Computed values

Q: What does r2SCAN give for a crystalline NbPd gate electrode on a-HfO2 (remark: a learned potential made the glass; this method failed its lab check)?
A: The effective work function is 4.102 eV.

Task: estimate the r2SCAN+rVV10 with HSE06 band edges result for a trigonal La2O3(0001)/tetragonal AgGaSe2(110) stack.
Answer: valence band offset (La2O3 relative to AgGaSe2) -1.47 eV and conduction band offset (La2O3 relative to AgGaSe2) 2.41 eV

Q: What does r2SCAN+rVV10 with HSE06 band edges give for GeI2 on HfNBr?
A: The conduction band offset (GeI2 relative to HfNBr) is 0.441 eV.

Task: estimate the r2SCAN+rVV10 with HSE06 band edges result for P-4m2 AlInP2(100) [zincblende (110)] on Fd-3m Si(100).
Answer: valence band offset (AlInP2 relative to Si) -0.44 eV and conduction band offset (AlInP2 relative to Si) 0.63 eV

Task: estimate the r2SCAN+rVV10 result for an orthorhombic Ca2SnO4(101)/distorted antiperovskite Ca3AsN(100) stack.
Answer: ideal work of separation 1.72 J m-2, minimum distance across the interface d_min 2.08 Å and interface dipole 0.47 eV

Task: estimate the HSE06 result for Y substituting for Ti at the TiSi(101)/Si(001) interface (1.69×10¹⁴ atoms/cm²) (remark: another sort of site lies lower; an idealized interface; the same calculation in r2SCAN failed its lab check).
Answer: E(solute at interface) − E(solute in bulk TiSi) -0.42 eV and dopant-induced shift of the electron Schottky barrier -0.08 eV

Q: What does r2SCAN give for ZrSi on amorphous HfO2 (remark: a learned potential made the glass)?
A: The vacuum WF of the gate electrode with the dielectric removed is 3.417 eV and the work per unit area to separate the interface without relaxation is 2.129 J m-2.

Q: What does r2SCAN+rVV10 with HSE06 band edges give for a rhombohedral NiCl2(0001)/trigonal Ag2BaS2(0001) stack?
A: The valence band offset (NiCl2 relative to Ag2BaS2) is -2.51 eV and the conduction band offset (NiCl2 relative to Ag2BaS2) is -0.27 eV.